1. Sr2AgZn (Fm-3m): LDA heat of formation -0.19 eV atom⁻¹
2. Hf2TaS3Te3 (P3m1): rVV10 heat of formation -0.99 eV atom⁻¹
3. YZr$_{2}$Al$_{6}$ (P6/mmm, #191): LDA heat of formation -0.48 eV atom⁻¹
4. WNbS2Se2 (P3m1): HSE06+D3(BJ) heat of formation -0.95 eV atom⁻¹
5. CuZnIn$_{2}$ (P6$_{3}$/mmc, #194): r2SCAN heat of formation 0.08 eV atom⁻¹
6. Mg$_{2}$Zn$_{2}$S$_{3}$Se (P3m1, #156): PET-OMat-S (machine-learned potential) heat of formation -1.05 eV atom⁻¹
7. Sb$_{2}$Te$_{2}$O$_{7}$ (C2/m, #12): LDA heat of formation -1.44 eV atom⁻¹
8. MgNiPdAl (I4/mmm, #139): r2SCAN heat of formation -0.60 eV atom⁻¹
9. HfSH$_{2}$ (R$\bar{3}$m, #166): RPA@r2SCAN heat of formation -0.90 eV atom⁻¹
10. L11 PdPt (R-3m): LDA (remark: doubtful: it includes the strain energy of another functional's geometry) heat of formation -0.02 eV atom⁻¹
11. Rb$_{2}$MgCdF$_{6}$ (Fm$\bar{3}$m, #225): PBEsol heat of formation -2.86 eV atom⁻¹
12. Y2Co3Al (R-3m): r2SCAN heat of formation -0.14 eV atom⁻¹
13. Zr$_{3}$MoC$_{2}$N$_{2}$ (P$\bar{6}$m2, #187): rev-vdW-DF2 heat of formation -1.22 eV atom⁻¹
14. Ti2TaSi3 (Pmmm): HSE06 heat of formation -0.41 eV atom⁻¹
15. CaZn2In (Fm-3m): WC heat of formation -0.24 eV atom⁻¹
16. YB$_{2}$C$_{2}$ (I4/mcm, #140): OFR2 heat of formation -0.52 eV atom⁻¹
17. NbWSSe$_{3}$ (P3m1, #156): optPBE-vdW heat of formation -0.77 eV atom⁻¹
18. cobalt distannide (I4/mcm, #140): LAK heat of formation 0.35 eV atom⁻¹
19. MgPb$_{3}$Sn$_{2}$Te$_{6}$ (C2/m, #12): r2SCAN+rVV10 (remark: doubtful: it includes the strain energy of another functional's geometry) heat of formation -0.49 eV atom⁻¹
20. Nb6As5P (P-62m): r2SCAN heat of formation -0.84 eV atom⁻¹
21. Mo$_{2}$CoPt$_{5}$ (Amm2, #38): PBEsol heat of formation -0.21 eV atom⁻¹
22. Na$_{2}$LaBiTe$_{3}$S (Pm, #6): HSE06 (remark: doubtful: it includes the strain energy of another functional's geometry) heat of formation -1.18 eV atom⁻¹
23. AgAuTe$_{2}$ (P3m1, #156): revTPSS heat of formation 0.20 eV atom⁻¹
24. Cu$_{2}$HgTe$_{2}$ (Pmmn, #59): AM05 (remark: doubtful: it includes the strain energy of another functional's geometry) heat of formation 0.06 eV atom⁻¹